Computed values

| Formula | Space group | Case | Theory | Remark | Threshold defect concentration (lowering the lattice thermal conductivity at 300 K by 10%) [cm⁻³] | Threshold defect concentration (lowering the lattice thermal conductivity at 300 K by 50%) [cm⁻³] |
|---|---|---|---|---|---|---|
| zincblende boron monophosphide | - | point defect Mo_B, charge state q = 0, spin S = 1/2 | r2SCAN + T-matrix and Boltzmann transport | this method missed its lab check; leaves out scattering by the defect's spin or reorientation; rough, as its electronic state depends on the k-points | 1e+18 | 2.4e+19 |
| diamond cubic Si | Fd-3m | interstitial Co, charge +1, 2 unpaired electrons, no free-carrier scattering | PBEsol (partly with r2SCAN force constants) + T-matrix and Boltzmann transport | the same calculation in r2SCAN missed its lab check on dopants that give free carriers; leaves out scattering by the defect's spin or reorientation; sensitive to a small gap between the defect's levels | 5.7e+18 | 1.4e+20 |
| gallium(III) nitride (GaN) | - | point defect Fe_i, q = +1, S = 3/2, without phonon–carrier scattering, orientational average | r2SCAN + T-matrix and Boltzmann transport | this method missed its lab check on dopants that give free carriers; the defect's scattering is probably a little low; leaves out scattering by the defect's spin or reorientation | 4.8e+18 | 6.7e+19 |